MoOCl$_2$(ads) on the mixed Mo–Si termination of tetragonal MoSi$_2$(110)
functional: rev-vdW-DF2
remark: this method missed its lab check on binding energies
harmonic-oscillator adsorption free energy at 10 Pa, 200 °C: -3.02 eV
harmonic-oscillator adsorption free energy at 10 Pa, 300 °C: -2.70 eV
harmonic-oscillator adsorption free energy at 10 Pa, 400 °C: -2.39 eV

CH$_3$Br on Mo(110)
functional: rev-vdW-DF2
remark: this method missed its lab check on binding energies
harmonic-oscillator adsorption free energy at 10 Pa, 200 °C: 0.18 eV
harmonic-oscillator adsorption free energy at 10 Pa, 300 °C: 0.40 eV
harmonic-oscillator adsorption free energy at 10 Pa, 400 °C: 0.62 eV

CH$_3$CH$_2$I on Ir(111)
functional: r2SCAN+rVV10//rev-vdW-DF2
remark: the same calculation in rev-vdW-DF2 missed its lab check on binding energies
harmonic-oscillator adsorption free energy at 10 Pa, 200 °C: -0.19 eV
harmonic-oscillator adsorption free energy at 10 Pa, 300 °C: 0.05 eV
harmonic-oscillator adsorption free energy at 10 Pa, 400 °C: 0.29 eV

C6H6 adsorbed on Ru(0001)
functional: RPBE//rev-vdW-DF2
remark: the same calculation in rev-vdW-DF2 missed its lab check on binding energies
harmonic-oscillator adsorption free energy at 10 Pa, 200 °C: 0.53 eV
harmonic-oscillator adsorption free energy at 10 Pa, 300 °C: 0.78 eV
harmonic-oscillator adsorption free energy at 10 Pa, 400 °C: 1.03 eV